1. niobium disilicide (P6222), vacancy-assisted Ir migration, Si-site substitutional–vacancy pair, vacancy also on the Si site: RPBE on r2SCAN geometries (remark: the same calculation in r2SCAN missed its lab check) Q at fixed vacancy concentration 0.38 eV
2. WOF4/N(CH3)2-covered tetragonal WSi2(112) (Si-terminated, 3.2 N(CH3)2/nm²), lateral cell area: 1.24 nm²: rev-vdW-DF2 nearest surface Si distance from adsorbate O 1.81 Å, maximum W–F bond distance in the adsorbate 1.91 Å, tungsten–oxygen bond length in the adsorbate 1.78 Å
3. ZrO2 in the amorphous state, reaction Zr-O + CH3OH → Zr-OCH3 + H-O of one molecule with one Zr-O bond, at one 2.18 Å bond picked for a low product, with the attacked Zr bonded to 6 O, and the leaving O to 4 Zr at angles of 100°, 103° and 106° to the bond, in the product: r2SCAN+rVV10 (remark: a learned potential made the glass; other bonds change too; the attacked bond doesn't fully break) d(Zr–O) between the attacked and leaving atoms 2.25 Å, d(Zr–O) between the attacked atom and the O from the molecule 2.26 Å, separation between the incoming molecule's O and the transferred H 3.10 Å, distance of the transferred hydrogen atom from the leaving oxygen atom 1.01 Å
4. 4H-SiC (P63mc), Ti on Si's site next to interstitial C, 4H polytype, charge -1, spin 1/2, on the quasi-cubic site of Si, about Cs symmetry, nucleus: C with 1 C at 1.38 Å, 2 Si at 1.80 to 1.81 Å and 1 Ti at 2.08 Å, 1.38 Å from the atom with the most spin: r2SCAN on HSE06 geometries spin density integrated over the atom's Voronoi cell 0.062 electrons
5. carbon (Fd-3m), S-S pair (S(C)–S(C)), +2 charge state, C_3v configuration: PBEsol at r2SCAN's lattice average distance to 3 neighbouring C atoms from the defect S whose closest C is nearer 1.662 Å, average distance to 3 neighbouring C atoms from the defect S whose closest C is further away 1.680 Å
6. amorphous In-Ga oxide (In:Ga = 3:1), In atom (bonded to 6 O; to 7 O without the defect; 2.74 Å from the defect) at an O vacancy (charge 0; the missing O was bonded to 4 In; nearest metals In at 1.7 Å, In at 2.3 Å, In at 2.6 Å, In at 2.7 Å and Ga at 2.9 Å): DFT (r2SCAN) (remark: such values missed their lab check, which had only other elements; a learned potential made the glass; it may ionize in a larger cell) indium-115 quadrupolar coupling C_Q 139 MHz, quadrupolar asymmetry 0.78
7. reaction AlH2(acac)* → AlH2* + acac* on Ni2Al3(10-11), acac: acetylacetonate: non-spin-polarized r2SCAN+rVV10//rev-vdW-DF2 in VASP (remark: the same calculation in rev-vdW-DF2 missed its lab check; these minima needn't be the lowest) forward Eb with the local minimum just ahead of the TS on the path as initial state 0.439 eV, activation energy for the back reaction from the local minimum just after the saddle point 0.067 eV
8. ZrC (Fm-3m), Mo migration by the vacancy mechanism, on Zr's site, paired with a vacancy of Zr, rich limits set by the pure elements or spontaneous vacancies, ignoring other compounds: DFT (r2SCAN) (remark: this method missed its lab check; a lower path may be missing; diffusion in real samples may be far faster) diffusion activation energy at the equilibrium vacancy concentration under Zr-rich conditions 12.09 eV, diffusion activation energy at the equilibrium vacancy concentration under C-rich conditions 10.95 eV
9. amorphous InZnO_x (In/Zn = 1/2), O atom (bonded to 2 In and 2 Zn; 3.48 Å from the defect) at interstitial H (charge +1; as a hydroxyl; nearest metals Zn at 2.3 Å, Zn at 2.4 Å, Zn at 2.5 Å, In at 2.6 Å and Zn at 2.7 Å): DFT (r2SCAN) (remark: such values missed their lab check; a learned potential made the glass; includes a lasting rearrangement of the glass; the sign means little, as η is near 1) ¹⁷O QCC (C_Q) 1.39 MHz, quadrupolar asymmetry 0.90
10. gaseous IrF4, name: iridium tetrafluoride: G0W0@ωB97X-D3(BJ)//ωB97X-D3(BJ) (remark: not checked against measurements) binding energy of occupied level 13 counted down from the HOMO, degenerate levels counted once 18.0 eV, binding energy of occupied level 14 counted down from the HOMO, degenerate levels counted once 18.6 eV, binding energy of occupied level 15 counted down from the HOMO, degenerate levels counted once 19.1 eV, binding energy of occupied level 16 counted down from the HOMO, degenerate levels counted once 19.3 eV, binding energy of occupied level 17 counted down from the HOMO, degenerate levels counted once 19.7 eV, binding energy of occupied level 18 counted down from the HOMO, degenerate levels counted once 37.1 eV
11. α-cristobalite SiO2(101) surface with 4.9 single silanol groups per nm², O atom (in C4H10O2Sb; bonded to C and Sb; accepting an H bond from O) of the adsorbed product of the step O-H* + Sb(OEt)3 → O-Sb(OEt)2* + EtOH, surface concentration Γ = 0.61 nm⁻²: r2SCAN on r2SCAN+rVV10 geometries (remark: the product may have lower forms; less sure, as electrons probably drifted into a level that the hole pulls down) QTAIM charge of O in the presence of the core hole, including the hole's charge -0.71 e, number of electrons gained by the adsorbate on core-hole formation from Bader analysis, which overestimates the charge transfer 0.14
12. alpha-Al2O3 (R-3c), La on Al's site next to interstitial Cu, charge 0, spin 1/2, about C1 symmetry, nucleus: Al with 5 O at 1.81 to 1.99 Å and 1 Cu at 2.17 Å, 2.17 Å from the atom with the most spin: DD-PBE0 on HSE06 geometries (remark: this charge is never the stable one; the isotropic part lacks core polarization) isotropic hyperfine parameter a for ²⁷Al 579 MHz, b(²⁷Al) = (A∥ − A_iso)/2 27.4 MHz
13. aluminum nitride, Ru replacing Al (Ru(Al)), charge 0, spin 1/2, about C1 symmetry, nucleus: Al with 4 N at 1.84 to 1.89 Å, 3.21 Å from the atom with the most spin: hybrid DFT (HSE06) (remark: the isotropic part lacks core polarization) smallest-magnitude principal value of the ²⁷Al hyperfine tensor 15.2 MHz, principal ²⁷Al hyperfine coupling of second-largest magnitude 15.8 MHz, largest-magnitude principal value of the ²⁷Al hyperfine tensor 20.0 MHz
14. SiMe3Cl adsorbed on Si(111), with one F on each top Si atom, adsorbed without dissociation, 0.87/nm²: ωB97M-V//r2SCAN+rVV10 (remark: not checked against measurements; an idealized termination) adsorption energy E_ads (negative = exothermic) -0.28 eV
15. HF2⁻-induced splitting of AlCl2(H2O)-OAl(OH)2(H2O) (Al2O3 model cluster) at its Al–O bond under aqueous conditions, explicit solvation by 3 further H2O, 1 mol dm⁻³ etchant, mechanism in which the metal first coordinates the new ligand: r2SCAN-D4/SMD//B3LYP-D4 (remark: this method missed its lab check; the metal has fewer neighbors than in many solids, so may react far more easily than its film; the metal may hold too few waters; ωB97M-V's barriers on metals are below measured ones; forms with a further bridge, which can be much lower, were left out) ΔG‡(25 °C, largest rise from reactants or any earlier minimum) 31.5 kJ/mol, log10(k_Eyring/s⁻¹) per bond at 25 °C with 1 mol/L etchant 7.3
16. product complex of the gas-phase protolysis Cu(P(CH3)3)Cp + HI → Cu(P(CH3)3)I + CpH, singlet state: PBE0-D3(BJ)//ωB97X-D3(BJ) (remark: not checked against measurements) enthalpy relative to the separated reactants at 298 K -134.4 kJ/mol